Simulation summary

formula	space group	case	theory	remark	net moment [μB/atom]
trigonal SrMn2Sb2	#164	-1% (0001) biaxial strain	AM05	not the ground state	1.33
tetragonal Mo5WCo2	#115	-	DFT (PBEsol)	-	0.32
tetragonal CaCoSn	#129	-	r2SCAN+rVV10	-	0.54
monoclinic Ti4S3O3	#5	-	DFT-LDA	-	0.02